r2SCAN molecular dynamics gives the O recoil in GaInO4Zn (layered, Ga/Zn-ordered structure, axes b < a < c, bonded to 2 Ga and 2 Zn, 182-atom cell at 0 K, kicked about 3° off [010], 33° from pointing at a bonded neighbour, on a line that passes 0.2 Å from the O atom 3.3 Å ahead, one trajectory after a recoil of 17.2 eV) (remark: may be off, as a trajectory didn't conserve energy well) a shortest In-In interatomic distance in the supercell during the trajectory of 3.14 Å, an In–O distance of closest approach in the simulation cell of 1.99 Å, an In–Zn distance of closest approach in the simulation cell of 3.03 Å, a shortest O-O interatomic distance in the supercell during the trajectory of 1.33 Å, an O–Zn distance of closest approach in the simulation cell of 1.39 Å and a shortest Zn-Zn interatomic distance in the supercell during the trajectory of 2.51 Å.